Simulation summary

β1-AlCu3, dilute P impurity; r2SCAN meta-GGA (remark: it replaces Al; with a chemical potential of -0.61 eV for the replaced atom); ΔH_sol (elemental solute reference): 0.39 eV